Relaxed structures from a DFT study of the aqueous equilibrium [Hf(OH)2(H2O)6]²⁺ + C6H6O ⇌ [Hf(C6H5O)(OH)(H2O)6]²⁺ + H2O; ligand, in any protonation state: phenolate

They can include metastable forms and fragments. Learned potentials proposed many of the starting structures.

A dissolved species (6 C, 18 H, 1 Hf and 8 O atoms, charge +2, singlet), relaxed in B3LYP-D4 in a continuum of water:
33
pbc="F F F"
Hf -0.316 1.39 0.192
O -0.394 -0.35 -0.816
C 0.156 -1.571 -0.921
C 1.325 -1.766 -1.683
C 1.89 -3.039 -1.783
C 1.308 -4.133 -1.13
C 0.146 -3.94 -0.374
C -0.431 -2.671 -0.266
H 1.772 -0.911 -2.195
H 2.796 -3.178 -2.379
H 1.754 -5.127 -1.212
H -0.321 -4.786 0.138
H -1.345 -2.517 0.313
O 0.546 2.541 1.959
O 0.111 -0.203 1.896
O -2.128 1.518 -1.252
O -1.517 3.409 0.471
O 1.941 0.959 0.26
O 0.551 2.575 -1.182
O -2.185 1.015 1.454
H 0.226 -1.131 1.627
H -2.356 2.401 -1.584
H -2.053 3.511 1.276
H 1.348 2.231 2.412
H 2.23 0.039 0.386
H 0.02 3.189 -1.707
H -2.14 0.222 2.014
H -0.973 4.211 0.407
H 2.389 1.283 -0.54
H -2.027 0.941 -2.027
H -0.039 2.916 2.637
H 0.769 -0.042 2.592
H -3.053 1.012 1.016

A dissolved species (6 C, 16 H, 1 Hf and 7 O atoms, charge +2, singlet), relaxed in B3LYP-D4 in a continuum of water:
30
pbc="F F F"
Hf 1.509 0.691 -0.573
O -0.391 0.077 -0.64
C -1.447 -0.48 -0.022
C -1.556 -1.879 0.073
C -2.651 -2.452 0.726
C -3.646 -1.644 1.29
C -3.536 -0.251 1.194
C -2.446 0.333 0.544
H -0.778 -2.504 -0.373
H -2.727 -3.541 0.793
H -4.501 -2.096 1.798
H -4.307 0.39 1.631
H -2.354 1.419 0.464
O 3.344 1.14 -0.026
O 0.982 2.764 -1.294
O 1.907 0.839 -2.779
O 1.635 -0.738 1.224
O 0.818 1.947 1.196
O 2.047 -1.36 -1.393
H 1.398 -2.061 -1.21
H 0.573 3.332 -0.619
H 0.88 -1.335 1.362
H -0.04 1.706 1.588
H 4.015 1.119 0.666
H 2.291 0.054 -3.206
H 0.485 2.899 -2.119
H 1.438 2.068 1.935
H 2.32 1.622 -3.183
H 1.822 -0.342 2.092
H 2.916 -1.717 -1.138

A dissolved species (6 C, 14 H, 1 Hf and 6 O atoms, charge +2, singlet), relaxed in B3LYP-D4 in a continuum of water:
27
pbc="F F F"
Hf -1.776 -0.206 0.201
O 0.102 -0.725 0.388
C 1.43 -0.609 0.186
C 2.324 -1.121 1.14
C 3.701 -1.003 0.934
C 4.199 -0.38 -0.217
C 3.304 0.129 -1.165
C 1.924 0.018 -0.971
H 1.928 -1.606 2.035
H 4.392 -1.403 1.682
H 5.277 -0.292 -0.373
H 3.681 0.617 -2.068
H 1.221 0.414 -1.707
O -1.61 -0.617 -1.961
O -0.999 1.879 -0.137
O -3.646 0.814 -0.474
O -2.037 0.599 2.233
O -2.742 -1.794 0.702
H -2.262 -0.306 -2.611
H -0.743 -0.654 -2.4
H -0.091 2.043 -0.442
H -1.532 2.658 -0.367
H -3.706 1.72 -0.82
H -4.524 0.562 -0.142
H -2.712 0.27 2.851
H -1.819 1.513 2.481
H -3.284 -2.52 1.025

A dissolved species (6 C, 18 H, 1 Hf and 8 O atoms, charge +2, singlet), relaxed in B3LYP-D4 in a continuum of water:
33
pbc="F F F"
Hf -0.31 1.394 0.156
O -0.377 -0.353 -0.841
C 0.195 -1.563 -0.946
C 1.361 -1.739 -1.715
C 1.95 -3.002 -1.813
C 1.394 -4.104 -1.15
C 0.234 -3.93 -0.387
C -0.367 -2.671 -0.282
H 1.79 -0.878 -2.233
H 2.855 -3.127 -2.414
H 1.86 -5.089 -1.231
H -0.213 -4.782 0.131
H -1.28 -2.533 0.302
O 0.538 2.546 1.929
O 0.114 -0.201 1.859
O -2.062 1.537 -1.355
O -1.528 3.408 0.426
O 1.95 0.969 0.237
O 0.568 2.591 -1.2
O -2.165 1.029 1.443
H 0.26 -1.124 1.585
H -2.508 0.699 -1.558
H -2.01 3.541 1.26
H 1.335 2.233 2.388
H 2.244 0.054 0.383
H 0.036 3.19 -1.742
H -2.139 0.212 1.969
H -1.008 4.216 0.285
H 2.401 1.281 -0.565
H -2.753 2.196 -1.175
H -0.054 2.915 2.605
H 0.749 -0.029 2.572
H -3.061 1.112 1.077

A dissolved species with 12 outer waters (6 C, 42 H, 1 Hf and 20 O atoms, charge +2, singlet), relaxed in B3LYP-D4 in a continuum of water:
69
pbc="F F F"
Hf -0.492 0.544 -0.738
O -0.274 -1.153 -1.895
C 0.71 -2.037 -2.145
C 1.775 -1.7 -2.999
C 2.798 -2.619 -3.242
C 2.778 -3.885 -2.643
C 1.71 -4.229 -1.805
C 0.679 -3.316 -1.558
H 1.792 -0.709 -3.457
H 3.623 -2.341 -3.905
H 3.582 -4.6 -2.833
H 1.675 -5.217 -1.34
H -0.162 -3.587 -0.914
O 0.1 1.696 1.059
O -0.074 -1.033 0.893
O -2.081 0.691 -2.428
O -1.951 2.437 -0.464
O 1.744 0.296 -0.531
O 0.343 1.929 -2.055
O -2.396 -0.199 0.149
H -0.067 -1.962 0.618
H -2.79 1.305 -2.175
H -2.281 2.488 0.461
H 0.984 1.699 1.518
H 2.22 -0.516 -0.231
H -0.191 2.089 -2.847
H -2.418 -0.314 1.14
H -1.432 3.266 -0.598
H 2.342 0.792 -1.132
H -2.511 -0.171 -2.665
H -0.6 2.04 1.667
H 0.663 -0.929 1.552
H -3.272 0.188 -0.116
O -4.796 0.823 -0.486
H -4.714 1.767 -0.697
H -5.181 0.427 -1.284
O -2.189 2.339 2.299
H -2.382 2.963 3.013
H -2.409 1.431 2.634
O 4.228 2.511 0.302
H 4.53 3.429 0.379
H 3.81 2.45 -0.588
O -0.38 -1.36 4.169
H 0.48 -1.218 3.717
H -0.255 -1.016 5.067
O 2.966 2.145 -2.144
H 3.359 1.854 -2.981
H 1.978 2.183 -2.286
O -2.529 -0.28 2.82
H -3.349 -0.666 3.209
H -1.765 -0.667 3.315
O 2.486 1.77 2.237
H 3.145 2.063 1.549
H 2.572 2.391 2.976
O 3.136 -1.892 0.341
H 2.793 -2.683 -0.11
H 4.082 -1.869 0.131
O 1.952 -0.887 2.66
H 2.233 0.055 2.583
H 2.52 -1.373 2.026
O -0.125 4.42 -1.046
H 0.254 3.586 -1.421
H 0.42 4.617 -0.269
O -2.716 -1.891 -2.888
H -3.309 -2.268 -2.22
H -1.826 -1.887 -2.466
O -4.84 -1.326 3.892
H -5.107 -2.153 3.46
H -5.597 -0.732 3.767

A dissolved species with 12 outer waters (6 C, 42 H, 1 Hf and 20 O atoms, charge +2, singlet), relaxed in B3LYP-D4 in a continuum of water:
69
pbc="F F F"
Hf 0.256 0.449 0.009
O 0.577 -1.189 -1.117
C 0.475 -2.51 -1.269
C 1.636 -3.307 -1.323
C 1.533 -4.693 -1.471
C 0.28 -5.31 -1.568
C -0.876 -4.521 -1.519
C -0.787 -3.133 -1.372
H 2.611 -2.822 -1.244
H 2.444 -5.297 -1.508
H 0.205 -6.394 -1.683
H -1.861 -4.989 -1.595
H -1.687 -2.518 -1.328
O 0.971 1.62 1.792
O 1.417 -1.055 1.485
O -1.683 0.283 -1.384
O -1.31 2.015 0.566
O 2.536 0.656 -0.177
O 0.616 1.897 -1.434
O -1.218 -0.677 1.257
H 1.243 -1.992 1.303
H -1.939 1.186 -1.684
H -1.996 1.855 1.257
H 1.837 1.425 2.239
H 2.923 0.023 0.45
H -0.175 2.369 -1.757
H -1.019 -1.621 1.498
H -0.983 2.948 0.694
H 2.925 0.424 -1.071
H -1.489 -0.207 -2.228
H 0.305 1.683 2.522
H 1.244 -0.941 2.456
H -2.178 -0.639 1.029
O -0.634 -3.244 1.811
H -0.8 -3.706 0.971
H -1.192 -3.694 2.465
O 3.544 -0.037 -2.542
H 4.284 0.522 -2.822
H 2.79 0.211 -3.133
O 0.998 -0.593 4.122
H 0.779 -1.309 4.737
H 0.245 0.042 4.15
O -0.83 1.451 3.836
H -1.73 1.395 3.446
H -0.878 2.134 4.522
O -3.256 1.455 2.423
H -3.911 2.156 2.564
H -3.673 0.81 1.812
O -1.934 2.852 -2.365
H -2.447 3.53 -1.898
H -2.152 2.964 -3.303
O 1.226 0.723 -3.772
H 1.009 1.213 -2.927
H 1.302 1.402 -4.459
O 3.137 0.973 3.267
H 2.566 0.388 3.809
H 3.418 1.683 3.866
O -0.372 4.505 0.889
H -0.906 5.176 0.438
H 0.479 4.466 0.383
O -3.753 -0.345 0.35
H -3.242 -0.165 -0.472
H -4.281 -1.139 0.176
O -1.103 -0.757 -3.824
H -0.88 -1.699 -3.78
H -0.236 -0.291 -3.908
O 1.939 4.049 -0.502
H 2.121 4.635 -1.252
H 1.541 3.227 -0.901

A dissolved species with 12 outer waters (6 C, 38 H, 1 Hf and 18 O atoms, charge +2, singlet), relaxed in B3LYP-D4 in a continuum of water:
63
pbc="F F F"
Hf 0.347 -1.023 0.418
O 2.286 -1.268 0.72
C 3.56 -0.842 0.773
C 4.228 -0.772 2.007
C 5.544 -0.304 2.062
C 6.208 0.097 0.897
C 5.543 0.019 -0.333
C 4.227 -0.45 -0.402
H 3.703 -1.08 2.913
H 6.053 -0.25 3.028
H 7.236 0.464 0.946
H 6.051 0.325 -1.252
H 3.701 -0.509 -1.357
O 0.456 -1.725 -1.669
O 0.834 1.035 -0.468
O -1.712 -0.315 -0.094
O 0.127 0.033 2.286
O -0.421 -2.701 1.053
H -0.442 -1.942 -2.053
H 0.898 -1.093 -2.305
H 1.609 1.534 -0.094
H 0.062 1.664 -0.495
H -1.805 0.664 -0.275
H -2.461 -0.581 0.518
H -0.778 0.31 2.648
H 0.816 0.697 2.593
H -1.304 -3.115 1.176
O -3.622 -1.081 1.576
H -3.5 -2.066 1.554
H -4.536 -0.913 1.3
O 2.956 2.371 0.535
H 3.759 1.904 0.247
H 3.075 3.295 0.263
O -2.937 -1.132 -4.757
H -3.793 -0.676 -4.734
H -2.33 -0.491 -5.159
O -2.218 0.729 3.176
H -2.811 0.11 2.694
H -2.375 1.613 2.776
O -2.099 -2.047 -2.32
H -2.237 -1.344 -1.654
H -2.41 -1.679 -3.184
O -1.521 2.292 -0.46
H -1.908 2.78 -1.228
H -1.834 2.735 0.362
O 1.991 1.73 3.044
H 2.4 2.035 2.201
H 1.632 2.53 3.456
O 1.622 0.231 -3.054
H 1.089 0.589 -3.78
H 1.391 0.774 -2.271
O -3.524 -4.17 -1.323
H -3.142 -4.989 -1.672
H -3.006 -3.44 -1.747
O -2.586 3.638 -2.587
H -3.212 3.104 -3.103
H -1.921 3.924 -3.233
O -2.987 -3.684 1.277
H -3.248 -4.414 1.858
H -3.222 -3.959 0.35
O -2.404 3.255 1.973
H -1.822 3.893 2.418
H -3.277 3.68 1.964

A dissolved species with 12 outer waters (6 C, 38 H, 1 Hf and 18 O atoms, charge +2, singlet), relaxed in B3LYP-D4 in a continuum of water:
63
pbc="F F F"
Hf -0.113 -0.524 -0.499
O 1.762 -1.199 -0.416
C 2.992 -1.061 0.117
C 3.21 -1.345 1.476
C 4.484 -1.182 2.026
C 5.551 -0.735 1.238
C 5.333 -0.458 -0.118
C 4.062 -0.621 -0.681
H 2.374 -1.688 2.088
H 4.643 -1.408 3.084
H 6.544 -0.606 1.674
H 6.157 -0.111 -0.746
H 3.883 -0.399 -1.735
O -0.264 -0.687 -2.651
O 0.846 1.499 -0.634
O -1.896 0.749 -0.643
O -0.185 -0.197 1.638
O -1.153 -2.209 -0.193
H -1.155 -0.8 -3.11
H 0.414 -1.298 -3.058
H 1.721 1.7 -0.208
H 0.258 2.273 -0.437
H -1.805 1.706 -0.393
H -2.776 0.407 -0.285
H -1.09 -0.181 2.077
H 0.421 0.469 2.091
H -1.154 -2.763 0.599
O -0.759 3.278 2.74
H -1.48 2.833 3.21
H 0.021 2.68 2.841
O 1.748 -2.324 -3.184
H 2.458 -1.997 -3.758
H 2.04 -2.117 -2.276
O 1.387 1.559 2.769
H 1.866 1.194 3.554
H 2.075 1.798 2.108
O -4.084 -0.316 0.296
H -4.938 0.164 0.17
H -4.085 -1.088 -0.327
O 3.107 2.17 0.68
H 3.852 1.581 0.468
H 3.434 3.072 0.541
O -6.456 1.024 -0.066
H -6.346 1.985 -0.142
H -7.076 0.908 0.672
O 2.738 0.513 4.906
H 3.331 -0.185 4.583
H 2.158 0.065 5.542
O -1.113 3.194 0.077
H -1.04 3.297 1.067
H -1.362 4.058 -0.285
O -3.588 -2.345 -1.455
H -2.704 -2.402 -1.015
H -3.384 -1.888 -2.3
O -2.623 -0.261 2.642
H -3.216 -0.293 1.853
H -2.881 0.542 3.122
O -2.47 -2.512 -5.982
H -3.328 -2.811 -6.323
H -2.052 -2.063 -6.734
O -2.63 -0.989 -3.744
H -2.609 -1.509 -4.589
H -3.053 -0.144 -3.961
